Simulation summary

r2SCAN predicts that oxygen interstitial at the Σ75 asymmetric grain boundary (3 -4 0)/(2 -11 10) in face-centered cubic rhodium, misorientation angle 52.2° (site ranked 84 of 164 by stability with a machine-learned interatomic potential (1 = most stable), 0.92 solute atoms/nm²) (remark: not checked against measurements) has a segregation energy relative to the most stable bulk Rh site (negative = bound) of -0.71 eV.